Computed values

| Compound | Space group | Case | Functional | Remark | Im(ñ) at 589 nm |
|---|---|---|---|---|---|
| Lu3ScSb4 | Pm-3m | +1.5% uniaxial strain along [111] | PBEsol | doubtful | 2.202 |
| Fe1 Ga1 Y1 | P4/nmm | biaxially strained by +2% in the (110) plane | PBEsol | doubtful: two programs disagree under PBEsol | 2.698 |
| Cd1 S1 Se1 Sn1 | P2/m | -2.4% equibiaxial strain in (001), other strain components zero | PBEsol | doubtful | 1.946 |
| Ag2 Bi2 O4 Se2 Zr1 | I4/mmm | biaxially strained by +0.75% in the (001) plane | PBEsol | doubtful | 0.810 |
| ordered AgCNTe0.75S0.25 | Pm | - | TASK | doubtful | 0.000 |
| ordered Sr2AlGeAs0.5P0.5 | Pm | - | r²SCAN | doubtful | 1.205 |
| ordered Tl2Cd0.5Hg0.5SiS4 | P-42m | - | GW (G0W0 from r2SCAN) | doubtful | 0.000 |
| H1 Ni1 Te2 | Pmn21 | - | BEEF-vdW | doubtful | 2.517 |